Simulation summary

compound	space group	system	functional	remark	result
W	Im-3m	-	PBE	-	density of states within about 0.2 eV of the Fermi level 0.459 states/eV per atom; mean Fermi velocity 8.013 10⁵ m/s
Co2 Mo1 Ta3 (110)	No. 42	6.4 Å slab	r2SCAN	-	density of states within about 0.2 eV of the Fermi level 1.083 states/eV per atom
Fe1 Mn1 Ni2 (100)	No. 119	3.6 Å slab	PBE	-	density of states within about 0.2 eV of the Fermi level 1.067 states/eV per atom; spin polarisation near the Fermi level -61.23 %; largest spin moment on one atom 3.908 μB
Hf5 N6 Zr1 (100)	No. 12	9.7 Å slab	PBE	-	density of states within about 0.2 eV of the Fermi level 0.376 states/eV per atom
ordered Pb2Si0.5Ge0.5 (101)	No. 123	8.3 Å slab	PW91	-	density of states within about 0.2 eV of the Fermi level 0.597 states/eV per atom
Li1 Ta1 Zr1	No. 194	-	PBE	-	density of states within about 0.2 eV of the Fermi level 1.487 states/eV per atom
columbium carbide	-	film, in (001) orientation,, ≈11 Å thick, Nb → Sc substitution at the outermost Nb sites	PBE	-	density of states within about 0.2 eV of the Fermi level 0.358 states/eV per atom
Ag2CuSn	P21/m	(100) surface, 4.9 Å film	PBEsol	doubtful	density of states within about 0.2 eV of the Fermi level 0.377 states/eV per atom
Ru2 Si2 Y1 (100)	No. 139	6.2 Å slab	PBE	-	density of states within about 0.2 eV of the Fermi level 0.664 states/eV per atom
Mo2 S4 Ti1 (010)	No. 12	6.3 Å slab	r2SCAN	-	density of states within about 0.2 eV of the Fermi level 0.800 states/eV per atom
hcp titanium (0001)	-	9.2 Å slab	WC	-	density of states within about 0.2 eV of the Fermi level 1.670 states/eV per atom
Hf2 N3 Ti1 (010)	No. 71	6.7 Å slab	r2SCAN+rVV10	-	density of states within about 0.2 eV of the Fermi level 0.350 states/eV per atom
C2 Nb1 Si1 (11-20)	No. 160	4.8 Å slab	PBE	-	density of states within about 0.2 eV of the Fermi level 0.257 states/eV per atom
Nb1 S1 Te1	No. 160	2D sheet, 2-layer-thick film	vdW-DF-C09	-	density of states within about 0.2 eV of the Fermi level 1.124 states/eV per atom
elemental iron	-	film, in (0001) orientation,, ≈10 Å thick, Fe → Cu substitution at the outermost Fe sites	r2SCAN	doubtful	density of states within about 0.2 eV of the Fermi level 0.878 states/eV per atom
TiSi	Cmmm	-	PBEsol	-	density of states within about 0.2 eV of the Fermi level 0.565 states/eV per atom; mean Fermi velocity 4.448 10⁵ m/s
Pt	Fm-3m	(001) surface, 4.0 Å film	PBEsol	-	density of states within about 0.2 eV of the Fermi level 1.945 states/eV per atom
Pt1 S1 Te1 (11-20)	No. 156	9.6 Å slab	r2SCAN	doubtful	density of states within about 0.2 eV of the Fermi level 0.273 states/eV per atom
Mo1 Pt2 (010)	No. 71	9.8 Å slab	PBE	-	density of states within about 0.2 eV of the Fermi level 0.837 states/eV per atom
NaCl-type scandium monophosphide (001)	-	10.6 Å slab	r2SCAN	-	density of states within about 0.2 eV of the Fermi level 0.079 states/eV per atom
Ag1 W2 (11-20)	No. 164	11.6 Å slab	LDA	-	density of states within about 0.2 eV of the Fermi level 0.815 states/eV per atom
rutile-type iridium(IV) oxide (100)	-	9.1 Å slab	r2SCAN+rVV10	-	density of states within about 0.2 eV of the Fermi level 0.696 states/eV per atom
S6 V1 Y1	No. 6	2D sheet, 2-layer-thick film	r2SCAN	-	density of states within about 0.2 eV of the Fermi level 0.271 states/eV per atom
orthorhombic arsenic	-	-	r2SCAN	-	density of states within about 0.2 eV of the Fermi level 0.052 states/eV per atom